Computed values

1. clean (0001) facet of Ru, tricarbonyl(trimethylenemethane)ruthenium adsorbed on a full inhibitor layer of diethyl disulfide (bound by Et2S2 → 2 C2H5S*; 2.5 per nm²), less one molecule per cell,, 1.57 nm² periodic slab model: rev-vdW-DF2//r2SCAN+rVV10 (remark: not checked against measurements) molecular adsorption energy (negative if bound) -1.27 eV
2. clean (110) facet of W, H2 adsorbed on a full inhibitor layer of aniline (bound by aniline → C6H6N* + ½ H2; 2.7 per nm²), 1.48 nm² periodic slab model: rev-vdW-DF2//r2SCAN+rVV10 (remark: r2SCAN+rVV10 missed its lab check on layers' densities and losses) molecular adsorption energy (negative if bound) -0.07 eV
3. methylated a-SiO2 slab modeling SiOCH, bearing 2.8 Si-CH3 groups and 1.4 OH groups per nm², bis(hexafluoroacetylacetonato)copper adsorbed on a full inhibitor layer of (dimethylamino)trimethylsilane (bound by SiMe3(NMe2) + H* → SiC3H9* + C2H7N; 0.7 per nm²), 1.45 nm² periodic slab model: HSE06-D3(BJ)//r2SCAN+rVV10 (remark: not checked against measurements; crowded by its periodic images; one patch of a glass that a learned potential made; the slab may have a lower form) molecular adsorption energy (negative if bound) -0.87 eV
4. amorphous HfO2 with 6.7 OH per nm², (cyclopentadienyl)trimethoxohafnium adsorbed on a full inhibitor layer of (dimethylamino)trimethylsilane (bound by SiMe3(NMe2) + H* → SiC3H9* + C2H7N; 2.5 per nm²), 1.19 nm² cell: HSE06-D3(BJ)//r2SCAN+rVV10 (remark: not checked against measurements; one patch of a glass that a learned potential made) molecular adsorption energy (negative if bound) -0.99 eV
5. bare Cu(111), bis(diethylamino)silane adsorbed on a full inhibitor layer of butanethiol (bound by BuSH → C4H9S* + ½ H2; 6.1 per nm²), 1.48 nm² cell: rev-vdW-DF2//r2SCAN+rVV10 (remark: not checked against measurements) molecular adsorption energy (negative if bound) -0.44 eV
6. clean TiN(100) surface, H2O adsorbed on a full inhibitor layer of butylphosphonic acid (bound by BuPO3H2 → PC4H10O3* + ½ H2; 5.6 per nm²), 1.78 nm² periodic slab model: optB88-vdW//r2SCAN+rVV10 (remark: r2SCAN+rVV10 missed its lab check on layers' densities and losses; its electronic state is in doubt) molecular adsorption energy (negative if bound) -0.16 eV
7. clean (111) facet of Rh, tricarbonyl(trimethylenemethane)ruthenium adsorbed, 0.99 nm² periodic slab model: r2SCAN+rVV10 (remark: r2SCAN+rVV10's magnetism here may be an artefact) molecular adsorption energy (negative if bound) -3.42 eV
8. hydroxylated hexagonal La2O3(0001), with 10.0 OH per nm², MoO2Cl2 adsorbed on a full inhibitor layer of aniline (bound by aniline + OH* → C6H6N* + H2O; 3.3 per nm²), 1.20 nm² cell: r2SCAN+rVV10 (remark: not checked against measurements; the slab has a lower form; the surface has many forms, and lower ones may exist) molecular adsorption energy (negative if bound) -0.81 eV
9. amorphous Si3N4 with surface densities of 4.3 NH2 and 4.3 NH per nm², (cyclopentadienyl)tris(dimethylamido)hafnium adsorbed on a full inhibitor layer of octylphosphonic acid (bound by OctPO3H2 + NH2* → PC8H18O3* + NH3; 4.3 per nm²), less one molecule per cell,, 1.16 nm² periodic slab model: rev-vdW-DF2//r2SCAN+rVV10 (remark: not checked against measurements; one patch of a glass that a learned potential made; the reference layer relaxed to a lower form; the slab has a lower form) molecular adsorption energy (negative if bound) -0.63 eV
10. Al2O3 (amorphous, bare surface), HfCl4 adsorbed on a full inhibitor layer of aniline (bound by aniline → C6H6N* + H*; 2.7 per nm²), 1.11 nm² periodic slab model: rev-vdW-DF2//r2SCAN+rVV10 (remark: not checked against measurements; one patch of a glass that a learned potential made) molecular adsorption energy (negative if bound) -1.04 eV
11. OH/H-terminated Si(100)-(2×1) (one of each per dimer, all OH on the same side of the dimer row), tetrakis(dimethylamido)hafnium adsorbed on a full inhibitor layer of (dimethylamino)trimethylsilane (bound by SiMe3(NMe2) + H* → SiC3H9* + C2H7N; 3.4 per nm²), 1.18 nm² periodic slab model: r2SCAN+rVV10 (remark: not checked against measurements) molecular adsorption energy (negative if bound) -0.58 eV
12. clean (110) facet of Mo, H2 adsorbed on a full inhibitor layer of HCOOH (bound by HCOOH → CHO2* + ½ H2; 7.2 per nm²), 1.54 nm² periodic slab model: optB88-vdW//r2SCAN+rVV10 (remark: r2SCAN+rVV10 missed its lab check on layers' densities and losses) molecular adsorption energy (negative if bound) -0.13 eV